pristine TiN(100) against an amorphous SiO₂ surface carrying 4.1 OH groups per nm², initial uptake of bis(ethylbenzene)molybdenum after the inhibitor butanal (100 Pa; a full layer wherever it stays), precursor gas at 10 Pa by transition-state theory on optB88-vdW//r2SCAN+rVV10 (no better than guessing on published processes) (remark: r2SCAN+rVV10 missed its lab check on sticking probabilities; first steps on ideal surfaces, not a film's selectivity; one patch of a glass that a learned potential made; the limits are for a further step that takes 1 s or no time; the slab has a lower form; this approach missed its lab check on selectivity; uptake on SiO2 is rough; uptake on TiN(100) is rough) => lower-bound estimate of the decadic logarithm of the uptake-rate ratio of TiN(100) to SiO₂ at 150 °C -51.1, lower-bound estimate of the decadic logarithm of the uptake-rate ratio of TiN(100) to SiO₂ at 250 °C -40.4, lower-bound estimate of the decadic logarithm of the uptake-rate ratio of TiN(100) to SiO₂ at 350 °C -33.9, upper limit of lg(R_TiN(100)/R_SiO₂) at T = 150 °C -48.0, upper limit of lg(R_TiN(100)/R_SiO₂) at T = 250 °C -36.1, upper limit of lg(R_TiN(100)/R_SiO₂) at T = 350 °C -28.1